{"compound": "CaSn5Te6", "space_group": "C2/m", "method": "PBEsol", "average distance from the Ca site to its 6 nearest neighbors [Å]": 3.152}